Calculated properties

PbSiCSn [P3m1], at 2 GPa by rev-vdW-DF2 => average volume per atom 19.7 A^3/atom